DFT results

ErCo4B4 in P42/nmc; PBE; bulk modulus: 235 GPa